Simulation summary

Rb3TaCl7 (P4/mbm) by r2SCAN+rVV10 => site moments (Ta) 0.54 μB
KCdPuCl6 (P-31c) by r2SCAN+rVV10 => site moments (Pu) 4.71 μB
AmCl4 (P-1, no. 2) by r2SCAN+rVV10 => site moments (Am) 5.74 μB
CeU3O8 (Cmmm) by r2SCAN+U => site moments (Ce) 0.81 μB